Computed values

## boron monophosphide, (110) slab, roughly 10 angstroms thick
PBEsol results
electron affinity: 5.17 eV

## CdBiO2Cl, two-dimensional structure
PBEsol+D3 results
electron affinity: 3.67 eV

## LaSO in Cmce, (110)-oriented surface, 8.1 Å thick film
PBE results
electron affinity: 1.85 eV

## Na2CdCl4 in Pbam, (010)-oriented surface, 11.8 Å thick film
HSE06@PBE results
electron affinity: 2.78 eV

## LiYNCl in R3m, (11-20)-oriented surface, 3.5 Å thick film
HSE06@PBE results
electron affinity: 1.56 eV

## Sc2SnO5, (001) slab, thickness t ≈ 10 Å (ordered-cell indices)
PBEsol results
electron affinity: 2.07 eV

## Bi2Te2Se, neutral Te-on-Se antisite defect in a sheet, biaxial strain ε∥ = -1%, cell size 35 atoms
LDA results
electron affinity: 4.54 eV

## matlockite (PbFCl), (100)-oriented surface, 4.1 Å thick film
PBE+SOC results
electron affinity: 3.77 eV

## lutetium oxide fluoride in R-3m, (0001)-oriented surface, 6.2 Å thick film
PBEsol+D3(BJ) results
electron affinity: 1.78 eV

## ordered Hg0.5Zn0.5Se in P3m1, (11-20)-oriented surface, 8.5 Å thick film
PBE results
electron affinity: 4.48 eV

## HfS2 in P63mc, sheet, 4 layers
HSE06 results
remark: doubtful
electron affinity: 4.94 eV

## baddeleyite-type titanium(IV) oxide, (001)-oriented surface, 10.0 Å thick film
PBE results
electron affinity: 4.93 eV
experiment: TiO2 (phase not stated): electron affinity 4 eV

## matlockite-type BaFCl, (100)-oriented surface, 8.7 Å thick film
PBEsol results
electron affinity: 1.15 eV

## InBiGaAlSb4 in I-4, (100)-oriented surface, 15.9 Å thick film
PBEsol results
remark: doubtful: the cell's symmetry or starting geometry may have kept it from a lower structure
electron affinity: 4.49 eV

## wurtzite boron nitride, (11-20)-oriented surface, 12.8 Å thick film
PBE0@PBE results
electron affinity: 1.75 eV
experiment: BN (cubic, F-43m): electron affinity -0.3 eV

## aluminium trichloride, two-dimensional structure
PBE results
electron affinity: 2.45 eV